Q: What does HSE06 on r2SCAN geometries give for an In atom (neighbours O at 2.09, 2.13, 2.20 and 2.36 Å; H at 2.02 Å; nearest metal Ga at 3.01 Å; 1.76 Å from the defect) with the most spin in its sphere at an O vacancy holding one H (charge 0; as H on metal; the missing O was bonded to 3 In; nearest metals In at 1.8 Å, In at 2.0 Å, In at 2.2 Å, Zn at 3.1 Å and Zn at 3.3 Å) in low-density non-crystalline InGaZnO4 (mass density 4.75 g/cm³) (remark: a learned potential made the glass; it may ionize in a larger cell; this form is never the stable one in HSE06)?
A: The N_s↑ − N_s↓ in the atom's PAW sphere is 0.097 electrons, the p-orbital spin population in the atom's PAW sphere is 0.057 electrons and the d contribution to the atomic spin moment inside the PAW sphere is 0.008 electrons.

Task: estimate the r2SCAN result for an O atom (neighbours Ga at 1.90 Å (which has 4 O), Ga at 1.91 Å (3 O), In at 2.08 Å (4 O); 2.65 Å from the defect) at an O vacancy holding one H (charge 0; as H on metal; the missing O was bonded to 3 Ga; nearest metals Ga at 1.8 Å, Ga at 2.1 Å, Ga at 2.3 Å, Zn at 2.8 Å and Ga at 3.1 Å) in amorphous In-Ga-Zn oxide (In:Ga:Zn = 1:4:1) (remark: a learned potential made the glass; this form is never the stable one in HSE06).
Answer: N_s↑ − N_s↓ in the atom's PAW sphere 0.007 electrons and p-orbital spin population in the atom's PAW sphere 0.039 electrons